TaC (Fm-3m), Au migration by the vacancy mechanism, on C's site, paired with a vacancy of C, rich limits set by the pure elements or spontaneous vacancies, ignoring other compounds by r2SCAN (remark: this method missed its lab check; diffusion in real samples may be far faster) → Ta-rich activation energy for diffusion via equilibrium vacancies 3.43 eV, C-rich activation energy for diffusion via equilibrium vacancies 4.06 eV
Cu (Fm-3m), Co migration by the vacancy mechanism, on Cu's site, paired with a vacancy of Cu by optB86b-vdW on r²SCAN geometries (remark: the same calculation in r2SCAN missed its lab check on differences between solutes) → intrinsic diffusion activation energy (equilibrium vacancies) 2.04 eV, Q at fixed vacancy concentration 0.90 eV
nickel monoaluminide (Pm-3m), vacancy-assisted Pd migration, Ni sublattice, paired with V_Ni, rich limits at the elemental references or the onset of spontaneous vacancy formation, other compounds not considered by RPBE on r²SCAN geometries (remark: the same calculation in r2SCAN missed its lab check; an upper bound; diffusion in real samples may be far faster) → Ni-rich activation energy for diffusion via equilibrium vacancies 3.38 eV, Al-rich activation energy for diffusion via equilibrium vacancies 2.34 eV
niobium (Im-3m), vacancy-assisted W migration, replacing niobium, with a niobium-site vacancy as its partner by RPBE on r²SCAN geometries (remark: the same calculation in r2SCAN missed its lab check on differences between solutes) → intrinsic diffusion activation energy (equilibrium vacancies) 3.88 eV, Q at fixed vacancy concentration 1.27 eV
ruthenium (P6<sub>3</sub>/mmc), vacancy-assisted Ag migration, replacing ruthenium, with a ruthenium-site vacancy as its partner by optB86b-vdW on r²SCAN geometries (remark: the same calculation in r2SCAN missed its lab check on differences between solutes) → intrinsic diffusion activation energy (equilibrium vacancies) 4.80 eV, Q at fixed vacancy concentration 1.87 eV
Al3Sc (Pm-3m), Mg migration by the vacancy mechanism, on Al's site, paired with a vacancy of Al, rich limits set by the pure elements or spontaneous vacancies, ignoring other compounds by PBEsol on r²SCAN geometries (remark: the same calculation in r2SCAN missed its lab check; diffusion in real samples may be far faster) → Al-rich activation energy for diffusion via equilibrium vacancies 2.61 eV, Sc-rich activation energy for diffusion via equilibrium vacancies 1.98 eV
tantalum nitride (P-6m2), vacancy-assisted Ru migration, N sublattice, paired with V_N, rich limits at the elemental references or the onset of spontaneous vacancy formation, other compounds not considered by RPBE on r²SCAN geometries (remark: the same calculation in r2SCAN missed its lab check; may not be converged with the cell's size; diffusion in real samples may be far faster) → Ta-rich activation energy for diffusion via equilibrium vacancies 3.76 eV, N-rich activation energy for diffusion via equilibrium vacancies 5.65 eV
tantalum disilicide (P6<sub>2</sub>22), vacancy-assisted Cu migration, Si sublattice, paired with V_Si, rich limits at the elemental references or the onset of spontaneous vacancy formation, other compounds not considered by optB86b-vdW on r²SCAN geometries (remark: the same calculation in r2SCAN missed its lab check; diffusion in real samples may be far faster) → Ta-rich activation energy for diffusion via equilibrium vacancies 2.39 eV, Si-rich activation energy for diffusion via equilibrium vacancies 3.07 eV